DFT results

DFT (r2SCAN) gives UNiAl (space group P-62m) a density of states at the Fermi level with spin-orbit coupling of 0.71 per eV per atom.
DFT (r2SCAN) predicts that La2Pt4AsP3 (space group P-4m2) has a density of states at the Fermi level with spin-orbit coupling of 0.27 per eV per atom.
DFT (r2SCAN) predicts that Y3Pt4In4 (space group No. 71) has a density of states at the Fermi level with spin-orbit coupling of 0.52 per eV per atom.
DFT (r2SCAN) gives TlCu2F8 (space group No. 97) a density of states at the Fermi level with spin-orbit coupling of 0.38 per eV per atom.